r2SCAN ΔSCF on r2SCAN+rVV10 geometries gives a Sn atom (in Br2HOSn; bonded to O and 2 Br, and to 3 O of the surface) of the adsorbed product of the step O-SnBr3* + H2O → O-SnBr2(OH)* + HBr (earlier: SnBr4 binds at O-H and loses Br as HBr) on a-InGaZnO₄ (6.9 OH/nm²) (coverage 0.86 per nm²) (remark: not checked against measurements; one small patch, and a learned potential made the glass; the surface is metastable, as it has a lower form; the product may have lower forms) a core-level Sn 3d5/2 binding-energy shift (relative to Sn bonded to 4 Br in gaseous SnBr4) of -2.69 eV, an initial-state part of the Sn 3d5/2 shift (relative to Sn bonded to 4 Br in gaseous SnBr4) of -1.87 eV and a final-state (screening) part of the Sn 3d5/2 shift (relative to Sn bonded to 4 Br in gaseous SnBr4) of -0.82 eV. r2SCAN ΔSCF on r2SCAN+rVV10 geometries predicts that a Sn atom (in C3H9Sn; bonded to 3 C, and to O of the surface) of the adsorbed product of the step O-H* + SnMe4 → O-SnMe3* + CH4 on hydroxylated wurtzite ZnO(0001), with 5.6 bridging OH per nm² (coverage 0.92 per nm²) (remark: not checked against measurements; the slab has an unscreened polarization field; the product may have lower forms) has a core-level Sn 3d5/2 binding-energy shift (relative to Sn bonded to 4 C in gaseous SnMe4) of -1.37 eV, an initial-state part of the Sn 3d5/2 shift (relative to Sn bonded to 4 C in gaseous SnMe4) of -0.26 eV and a final-state (screening) part of the Sn 3d5/2 shift (relative to Sn bonded to 4 C in gaseous SnMe4) of -1.11 eV.